{"compound": "orthorhombic Al₃As₂P", "space_group": "Cmc2₁", "method": "HSE", "remark": "doubtful: it includes the strain energy of another functional's geometry", "energy of mixing from AlP and AlAs in the P63mc structure [meV/atom]": 2.273}
{"compound": "orthorhombic Al₃AsP₂", "space_group": "Cmc2₁", "method": "HSEsol", "remark": "doubtful: it includes the strain energy of another functional's geometry", "energy of mixing from AlP and AlAs in the P63mc structure [meV/atom]": 1.932}